Calculated properties

tetragonal Ni<sub>3</sub>Pt<sub>2</sub>Fe<sub>5</sub> in P4/mmm by r2SCAN+rVV10 -> D(E) averaged from about 0.4 eV below to about 0.4 eV above E<sub>F</sub> 0.654 states/eV per atom, spin polarisation near the Fermi level -54.42 %, largest atomic spin magnetic moment 3.074 μ_B